Calculated properties

| Compound | Space group | Case | Method | Heat of solution of Te on C's site [eV] | Heat of solution of Te on C's site at saturation [eV] | Change of volume by one atom of Te on C's site [Å³] |
|---|---|---|---|---|---|---|
| TiTaC₂ | R-3m, rhombohedral | single tellurium impurity atom | r²SCAN | 6.21 | 6.79 | 20.5 |